Calculated properties

We ran DFT-r2SCAN on Be2 Li2 S3 (#15) and found that its r2SCAN band gap before spin-orbit correction is 4.26 eV.

We ran DFT-r2SCAN on C12H12NaO12Y (#20) and found that its r2SCAN band gap before spin-orbit correction is 3.07 eV.